Calculations on CH3CH(CH3)NC(CH3)N* → CH3C(CH3)NC(CH3)N* + H* on Al-precovered Al/Ni-terminated NiAl(110) (12.8 Al/nm²) (slab area 0.94 × 10⁻¹⁴ cm² per cell) with harmonic transition-state theory on rev-vdW-DF2 (remark: this method missed its lab check on clean surfaces' barriers; the surface itself rearranges) yield a log10 of the forward rate constant in s⁻¹ at 200 °C of -1.9, a log10 of the forward rate constant in s⁻¹ at 300 °C of 0.6, a log10 of the forward rate constant in s⁻¹ at 400 °C of 2.4 and a log10(k_rev/s⁻¹) at 300 °C, per site at unit coverages of 9.8.

With harmonic transition-state theory on RPBE//rev-vdW-DF2, we obtain for the reaction Rh(CH2CHCH2)3* + O* → Rh(CH2CHCH2)2(CH2CHCH)* + OH* on Rh(100) (remark: a bond is so stretched that an adsorbate may be little more than its pieces; the barrier may be far too high, as the path may not begin at the reactant's lowest pose) a log₁₀(k1/s⁻¹), forward step, per site with θ = 1 for each adsorbed reactant, T = 200 °C of 4.5, a log₁₀(k1/s⁻¹), forward step, per site with θ = 1 for each adsorbed reactant, T = 300 °C of 5.9, a log₁₀(k1/s⁻¹), forward step, per site with θ = 1 for each adsorbed reactant, T = 400 °C of 6.8 and a log10(k_rev/s⁻¹) at 300 °C, per site at unit coverages of 1.8.

With harmonic transition-state theory on optB88-vdW//rev-vdW-DF2, we obtain for the reaction ZrBr4* + SiI3* → ZrBr3* + SiBrI3* on Si-terminated ZrSi2(021) (axes c < a < b) (remark: the same calculation in rev-vdW-DF2 missed its lab check on barriers; only an estimate, as no saddle converged) a log₁₀(k1/s⁻¹), forward step, per site with θ = 1 for each adsorbed reactant, T = 200 °C of 4.9, a log₁₀(k1/s⁻¹), forward step, per site with θ = 1 for each adsorbed reactant, T = 300 °C of 6.5 and a log₁₀(k1/s⁻¹), forward step, per site with θ = 1 for each adsorbed reactant, T = 400 °C of 7.7.

Calculations on the reaction NiCp(NO)* → Ni(cyclo[CCHCHCHCH])(NO)* + H* on Ni-terminated δ-Ni2Si(100) (axes b < a < c) precovered with 4.8 I per nm² (slab area 1.05 × 10⁻¹⁴ cm² per cell) with harmonic transition-state theory on r2SCAN+rVV10//rev-vdW-DF2 (remark: the same calculation in rev-vdW-DF2 missed its lab check on clean surfaces' barriers; may be too fast, as any rise to the separated fragments isn't counted) yield a log10 of the forward rate constant in s⁻¹ at 200 °C of -0.7, a log10 of the forward rate constant in s⁻¹ at 300 °C of 1.7, a log10 of the forward rate constant in s⁻¹ at 400 °C of 3.5 and a log10(reaction probability per collision from the gas) at 300 °C, site blocking by the layer ignored of -0.6.

Calculations on the reaction CuI* + H* → Cu* + HI* on Al/Cu-terminated θ-CuAl2(101) with harmonic transition-state theory on r2SCAN+rVV10//rev-vdW-DF2 (remark: the same calculation in rev-vdW-DF2 missed its lab check on barriers; only an estimate, as no saddle converged) yield a log₁₀(k1/s⁻¹), forward step, per site with θ = 1 for each adsorbed reactant, T = 200 °C of -7.8, a log₁₀(k1/s⁻¹), forward step, per site with θ = 1 for each adsorbed reactant, T = 300 °C of -4.2, a log₁₀(k1/s⁻¹), forward step, per site with θ = 1 for each adsorbed reactant, T = 400 °C of -1.7 and a log10(k_rev/s⁻¹) at 300 °C, per site at unit coverages of 11.8.

Calculations on the reaction cyclo[CCCH2CH2CCCHCH]* + O* → cyclo[CCCH2CHCCCHCH]* + OH* on Ir(100) with harmonic transition-state theory on optB88-vdW//rev-vdW-DF2 (remark: the same calculation in rev-vdW-DF2 missed its lab check on barriers) yield a log₁₀(k1/s⁻¹), forward step, per site with θ = 1 for each adsorbed reactant, T = 200 °C of 1.8, a log₁₀(k1/s⁻¹), forward step, per site with θ = 1 for each adsorbed reactant, T = 300 °C of 3.8, a log₁₀(k1/s⁻¹), forward step, per site with θ = 1 for each adsorbed reactant, T = 400 °C of 5.2 and a log10(k_rev/s⁻¹) at 300 °C, per site at unit coverages of 3.6.

Calculations on Al(C5H5)Cl2* → AlCl2* + C5H5* over Al/Ru-terminated RuAl(110) with harmonic transition-state theory on RPBE//rev-vdW-DF2 (remark: an adsorbate's ring lies on the surface, and has nearly left its metal) yield a log10 of the forward rate constant in s⁻¹ at 200 °C of 10.1, a log10 of the forward rate constant in s⁻¹ at 300 °C of 10.8 and a log10 of the forward rate constant in s⁻¹ at 400 °C of 11.2.

With harmonic transition-state theory on rev-vdW-DF2, we obtain for the reaction HBr* → Br* + H* on Al-terminated Al3Ti(110) precovered with 8.6 Br per nm² (1.4 nm² cell) (remark: this method missed its lab check on clean surfaces' barriers; the surface itself rearranges; the layer rearranges into a lower form than its reference; the layer has a lower arrangement that the search missed; counts from the reactant's rearranged layer; may include a further rebuilding of the surface) a log10 of the forward rate constant in s⁻¹ at 200 °C of 2.0, a log10 of the forward rate constant in s⁻¹ at 300 °C of 3.6 and a log10 of the forward rate constant in s⁻¹ at 400 °C of 4.7.

With harmonic transition-state theory on r2SCAN+rVV10//rev-vdW-DF2, we obtain for the reaction NiCp(NO)* → Ni(Cp)* + NO* on Si-terminated NiSi2(111) precovered with 2.6 N(CH3)2 per nm² (slab area 1.15 × 10⁻¹⁴ cm² per cell) (remark: the same calculation in rev-vdW-DF2 missed its lab check on clean surfaces' barriers; may be too fast, as any rise to the separated fragments isn't counted) a log10 of the forward rate constant in s⁻¹ at 200 °C of 9.4, a log10 of the forward rate constant in s⁻¹ at 300 °C of 9.9, a log10 of the forward rate constant in s⁻¹ at 400 °C of 10.3 and a log10(reaction probability per collision from the gas) at 300 °C, site blocking by the layer ignored of 0.0.

Calculations on CH3CH2I(ads) → C2H5(ads) + I(ads) on Mo(110) at a CO precoverage of 10.7 nm⁻² (slab area 1.12 × 10⁻¹⁴ cm² per cell) with harmonic transition-state theory on rev-vdW-DF2 (remark: this method missed its lab check on clean surfaces' barriers) yield a log10 of the forward rate constant in s⁻¹ at 200 °C of 3.0, a log10 of the forward rate constant in s⁻¹ at 300 °C of 4.7, a log10 of the forward rate constant in s⁻¹ at 400 °C of 6.0, a log10(k_rev/s⁻¹) at 300 °C, per site at unit coverages of -2.9 and a log10(reaction probability per collision from the gas) at 300 °C, site blocking by the layer ignored of -8.9.

Calculations on the elementary step cyclo[C(O)CCH2CH2CHCCH2CH2]* → cyclo[C(O)CCHCH2CHCCH2CH2]* + H* on the Pt(111) surface with harmonic transition-state theory on RPBE//rev-vdW-DF2 yield a log10 of the forward rate constant in s⁻¹ at 200 °C of 8.0, a log10 of the forward rate constant in s⁻¹ at 300 °C of 8.9, a log10 of the forward rate constant in s⁻¹ at 400 °C of 9.5 and a log10(k_rev/s⁻¹) at 300 °C, per site at unit coverages of 4.5.

Calculations on the reaction Ru(CH2CHCHCH2)(PhEt)* → Ru(CH2CHCHCH)(PhEt)* + H* on Ru(0001) precovered with 7.5 H per nm² (1.59 nm² cell, PhEt: ethylbenzene) with harmonic transition-state theory on r2SCAN+rVV10//rev-vdW-DF2 (remark: the same calculation in rev-vdW-DF2 missed its lab check on clean surfaces' barriers; a bond is so stretched that an adsorbate may be little more than its pieces; the barrier may be far too high, as the path may not begin at the reactant's lowest pose; may be too fast, as any rise to the separated fragments isn't counted) yield a log10 of the forward rate constant in s⁻¹ at 200 °C of 5.5, a log10 of the forward rate constant in s⁻¹ at 300 °C of 6.7 and a log10 of the forward rate constant in s⁻¹ at 400 °C of 7.5.

Calculations on the reaction Si2H6* → 2 SiH3* on Si-terminated tetragonal WSi2(112) precovered with 12.9 O per nm² (slab area 1.24 × 10⁻¹⁴ cm² per cell) with harmonic transition-state theory on rev-vdW-DF2 (remark: this method missed its lab check on clean surfaces' barriers; the surface itself rearranges; may include a further rebuilding of the surface; only an estimate, as no saddle converged) yield a log10 of the forward rate constant in s⁻¹ at 200 °C of -18.7, a log10 of the forward rate constant in s⁻¹ at 300 °C of -13.0, a log10 of the forward rate constant in s⁻¹ at 400 °C of -9.0, a log10(k_rev/s⁻¹) at 300 °C, per site at unit coverages of -11.2 and a log10(reaction probability per collision from the gas) at 300 °C, site blocking by the layer ignored of -24.4.

With harmonic transition-state theory on rev-vdW-DF2, we obtain for the reaction SiHF* → SiH* + F* on Si/Ti-terminated Ti5Si3(0001) (remark: this method missed its lab check on barriers; the program warned about an electronic state; the barrier may be too low, as DFT didn't follow the whole path) a log10 of the forward rate constant in s⁻¹ at 200 °C of 11.3, a log10 of the forward rate constant in s⁻¹ at 300 °C of 11.6, a log10 of the forward rate constant in s⁻¹ at 400 °C of 11.8 and a log10(k_rev/s⁻¹) at 300 °C, per site at unit coverages of 3.0.

Calculations on the reaction CoH(PF3)4* → Co(PF3)4* + H* on Co/Si-terminated CoSi(100) precovered with 3.8 I per nm² (1.56 nm² cell) with harmonic transition-state theory on optB88-vdW//rev-vdW-DF2 (remark: the same calculation in rev-vdW-DF2 missed its lab check on clean surfaces' barriers; the search may have missed a lower arrangement of the layer; may be too fast, as any rise to the separated fragments isn't counted) yield a log10 of the forward rate constant in s⁻¹ at 200 °C of 5.4, a log10 of the forward rate constant in s⁻¹ at 300 °C of 6.6 and a log10 of the forward rate constant in s⁻¹ at 400 °C of 7.4.

Calculations on the reaction ZrCp2Cl2* + AlI2* → ZrCp2Cl* + AlClI2* on Al-terminated D023-ZrAl3(110) with harmonic transition-state theory on optB88-vdW//rev-vdW-DF2 (remark: the same calculation in rev-vdW-DF2 missed its lab check on barriers; a lower minimum lies just before the saddle) yield a log₁₀(k1/s⁻¹), forward step, per site with θ = 1 for each adsorbed reactant, T = 200 °C of 13.0, a log₁₀(k1/s⁻¹), forward step, per site with θ = 1 for each adsorbed reactant, T = 300 °C of 13.0 and a log₁₀(k1/s⁻¹), forward step, per site with θ = 1 for each adsorbed reactant, T = 400 °C of 12.8.

With harmonic transition-state theory on rev-vdW-DF2, we obtain for the reaction Si3H8* + I* → SiH3SiH2SiH2* + HI* on Si-terminated hexagonal MoSi2(10-11) (remark: this method missed its lab check on barriers; the surface itself rearranges; the barrier may be too low, as DFT didn't follow the whole path) a log₁₀(k1/s⁻¹), forward step, per site with θ = 1 for each adsorbed reactant, T = 200 °C of -1.1, a log₁₀(k1/s⁻¹), forward step, per site with θ = 1 for each adsorbed reactant, T = 300 °C of 1.1 and a log₁₀(k1/s⁻¹), forward step, per site with θ = 1 for each adsorbed reactant, T = 400 °C of 2.6.

With harmonic transition-state theory on r2SCAN+rVV10//rev-vdW-DF2, we obtain for the decomposition of surface-bound SiH2I2 to surface-bound SiH2I and I on Si-terminated NbSi2(10-12) bearing an I precoverage of 5.2 per nm² (slab area 1.53 × 10⁻¹⁴ cm² per cell) (remark: the same calculation in rev-vdW-DF2 missed its lab check on clean surfaces' barriers; the surface itself rearranges; a lower path, on which other bonds change too, may exist) a log10 of the forward rate constant in s⁻¹ at 200 °C of -0.9, a log10 of the forward rate constant in s⁻¹ at 300 °C of 1.4 and a log10 of the forward rate constant in s⁻¹ at 400 °C of 2.9.

With harmonic transition-state theory on RPBE//rev-vdW-DF2, we obtain for the surface reaction CpH_ads → Cp_ads + H_ads on Ni2Al3(10-11) with Al termination a log10 of the forward rate constant in s⁻¹ at 200 °C of 7.1, a log10 of the forward rate constant in s⁻¹ at 300 °C of 8.2, a log10 of the forward rate constant in s⁻¹ at 400 °C of 9.0, a log10(k_rev/s⁻¹) at 300 °C, per site at unit coverages of 5.9 and a log10 of the reactive sticking coefficient at 300 °C of -1.2.

With harmonic transition-state theory on r2SCAN+rVV10//rev-vdW-DF2, we obtain for hydrogen loss from adsorbed CH3C(CH3)NC(CH2)NCH(CH2)CH2 (CH3C(CH3)NC(CH2)NCH(CH2)CH2* → CH3C(CH2)NC(CH2)NCH(CH2)CH2* + H*) on the Ni/Si-terminated NiSi(010) slab with bulk axes b < a < c (remark: the same calculation in rev-vdW-DF2 missed its lab check on barriers) a log10 of the forward rate constant in s⁻¹ at 200 °C of 8.1, a log10 of the forward rate constant in s⁻¹ at 300 °C of 9.1, a log10 of the forward rate constant in s⁻¹ at 400 °C of 9.9 and a log10(k_rev/s⁻¹) at 300 °C, per site at unit coverages of 0.2.

Calculations on bond scission in HfBr2* yielding HfBr* + Br* on Si-terminated HfSi(210) (axes chosen so that b < c < a) with harmonic transition-state theory on r2SCAN+rVV10//rev-vdW-DF2 (remark: the same calculation in rev-vdW-DF2 missed its lab check on barriers) yield a log10 of the forward rate constant in s⁻¹ at 200 °C of -0.6, a log10 of the forward rate constant in s⁻¹ at 300 °C of 1.7, a log10 of the forward rate constant in s⁻¹ at 400 °C of 3.4 and a log10(k_rev/s⁻¹) at 300 °C, per site at unit coverages of 11.9.

With harmonic transition-state theory on optB88-vdW//rev-vdW-DF2, we obtain for the elementary step cyclo[CCHCHCHCHCH]* → cyclo[CCCHCHCHCH]* + H* on C54-type TiSi2(131) with mixed Si/Ti termination (lattice setting a < b < c) (remark: the same calculation in rev-vdW-DF2 missed its lab check on barriers) a log10 of the forward rate constant in s⁻¹ at 200 °C of 4.6, a log10 of the forward rate constant in s⁻¹ at 300 °C of 6.1, a log10 of the forward rate constant in s⁻¹ at 400 °C of 7.1 and a log10(k_rev/s⁻¹) at 300 °C, per site at unit coverages of 6.8.

Calculations on the dissociation step *Si(CH3)3(OH) → *Si(CH3)2(OH) + *CH3 on the (110) facet of W with harmonic transition-state theory on rev-vdW-DF2 (remark: this method missed its lab check on barriers) yield a log10 of the forward rate constant in s⁻¹ at 200 °C of 3.4, a log10 of the forward rate constant in s⁻¹ at 300 °C of 4.8, a log10 of the forward rate constant in s⁻¹ at 400 °C of 5.9, a log10(k_rev/s⁻¹) at 300 °C, per site at unit coverages of -3.1 and a log10 of the reactive sticking coefficient at 300 °C of -3.2.

Calculations on MoO2Br2* → MoOBr2* + O* on Cl-precovered, Si-terminated Mo3Si(110) (7.4 Cl/nm²) (slab area 1.35 × 10⁻¹⁴ cm² per cell) with harmonic transition-state theory on r2SCAN+rVV10//rev-vdW-DF2 (remark: the same calculation in rev-vdW-DF2 missed its lab check on clean surfaces' barriers; the layer rearranges into a higher form than its reference, and a lower one may exist; the saddle has no imaginary mode on a rigid slab; may be too fast, as any rise to the separated fragments isn't counted) yield a log10 of the forward rate constant in s⁻¹ at 200 °C of 6.0, a log10 of the forward rate constant in s⁻¹ at 300 °C of 6.9 and a log10 of the forward rate constant in s⁻¹ at 400 °C of 7.6.

Calculations on the SiH4* + Cl* → SiH3* + HCl* step on Si-terminated TaSi2(10-12) bearing a Cl precoverage of 9.2 atoms per nm² (slab area 1.53 × 10⁻¹⁴ cm² per cell) with harmonic transition-state theory on rev-vdW-DF2 (remark: this method missed its lab check on clean surfaces' barriers; the surface itself rearranges; an adsorbed state may be short-lived; the layer rearranges into a higher form than its reference, and a lower one may exist; the layer has a lower arrangement that the search missed; the barrier may be too high, as the path starts above the reactants' lowest state; may include a further rebuilding of the surface; the layer is metastable; only an estimate, as no saddle converged) yield a log₁₀(k1/s⁻¹), forward step, per site with θ = 1 for each adsorbed reactant, T = 200 °C of -27.1, a log₁₀(k1/s⁻¹), forward step, per site with θ = 1 for each adsorbed reactant, T = 300 °C of -20.7 and a log₁₀(k1/s⁻¹), forward step, per site with θ = 1 for each adsorbed reactant, T = 400 °C of -16.1.

Calculations on the reaction Cu(hfac)(cod)* → Cu(CF3C(O)CC(CF3)O)(cod)* + H* on Al/Cu-terminated η2-CuAl(001) (axes b < c < a) (cod: 1,5-cyclooctadiene, hfac: hexafluoroacetylacetonate) with harmonic transition-state theory on RPBE//rev-vdW-DF2 (remark: an adsorbed state has a lower form, perhaps behind a barrier; it probably has a faster way to split) yield a log10 of the forward rate constant in s⁻¹ at 200 °C of -14.1, a log10 of the forward rate constant in s⁻¹ at 300 °C of -9.3 and a log10 of the forward rate constant in s⁻¹ at 400 °C of -5.9.